According to MACE-MPA-0 (machine-learned potential), neutral hydrogen at an interstitial site in Pd3SbO8 (R-3m) (24-atom host supercell, chemical potentials taken from the elemental phases) has a defect formation energy of -0.96 eV. At the r2SCAN meta-GGA level, HgNO3I (Pnma) shows a computed band gap of 2.64 eV. According to HSEsol, a (101)-oriented NbAu4 surface (I4/mmm) (8.6 Å thick) has a density of states within about 0.2 eV of the Fermi level of 0.417 states/eV per atom. At the optB88-vdW level, silver incorporated on the calcium sublattice in Ca2Ta2O7 (calcium pyrotantalate) (Fd-3m) (on 1 of 8 sublattice sites) shows a net spin moment of the cell of 1 μB and a largest spin moment on one atom of 0.447 μB. At the r²SCAN+SOC level, K2NaRhF6 (Fm-3m) shows a computed band gap of 2.59 eV. According to DFT (PBEsol), a (010)-oriented HgZn2SSe2 surface (Imm2) (4.0 Å thick) has an electron affinity of 3.81 eV. At the sX-LDA level, spinel cadmium aluminate (Fd-3m) shows a computed band gap of 4.34 eV. According to r2SCAN meta-GGA, rhenium incorporated on the indium sublattice in InAs (indium arsenide) (with 6.25% rhenium) has a lattice constant a of 6.081 Å, a mean distance from the doped site to its 4 nearest neighbours of 2.405 Å and a change in volume per atom of -1.337 %. At the HSE06 hybrid DFT level, a film, in (110) orientation, of SrCaAg2 (with a thickness of about 11 Å) shows a work function of 2.61 eV. According to DFT (PBEsol), a neutral scandium antisite on the aluminum site in LaScAl2 (Fm-3m) (supercell size: 32 atoms) has a density of states within about 0.4 eV of the Fermi level of 0.625 states/eV per atom. According to r2SCAN meta-GGA, a neutral Mg interstitial in Mg2Au3Ag4 (C2/m) (36-atom cell) has a density of states within about 0.4 eV of the Fermi level of 0.256 states/eV per atom. At the r²SCAN+D3(BJ) level, SiGeS2Se2 (P2_1) shows an energy of formation of -0.52 eV/atom.